Within r2SCAN+rVV10, the reaction [C4H9O3P]H* + Ru(EtCp)2 → [C4H9O3P]Ru(EtCp)* + EtCpH (Ru(EtCp)2 = bis(ethylcyclopentadienyl)ruthenium) at a full inhibitor layer of butylphosphonic acid (bound by BuPO3H2 + OH* → PC4H10O3* + H2O; 3.3 per nm²), less one molecule per cell, on a-HfO2 with a surface OH coverage of 6.7 per nm² (supercell area of 1.19 nm²) (remark: not checked against measurements; from a constrained structure, not a true saddle; one patch of a glass that a learned potential made) is found to have a transition-state energy (relative to the separated reactants) of 1.48 eV and an activation barrier (from the adsorbed state) of 2.78 eV.
Within dielectric-dependent range-separated hybrid r2SCAN, a vacancy of As beside a vacancy of As in free-standing monolayer arsenene (buckled honeycomb) (remark: a lower state was found; a charge is only barely stable; such values missed their lab check) is found to have a transition level above valence band (+1/0) of 0.00 eV, a transition level below conduction band (+1/0) of 3.08 eV and a transition level relative to the vacuum level (+1/0) of -6.29 eV.
Within optB88-vdW//rev-vdW-DF2, the reaction Ru(dmbd)* + O* → Ru(CH3C(CH)C(CH2)CH3)* + OH* on Ru(10-15) (dmbd: 2,3-dimethylbutadiene) (remark: the same calculation in rev-vdW-DF2 missed its lab check) is found to have an activation barrier from the separately adsorbed reactants of 1.58 eV.
Within GGA-PBEsol, a rutile cell of 8 TiO2 formula units in which tin replaces 1 of the titanium atoms (stress-free, space group C2/m, the ideal rutile cell's axes a ≤ b, single domain at 0 K and fixed strain) (remark: the same calculation in r2SCAN+rVV10 missed its lab check; undoped rutile TiO2 comes out much too soft) is found to have a lowest principal static permittivity of 171, a middle principal static permittivity of 269 and a highest principal static permittivity of 402.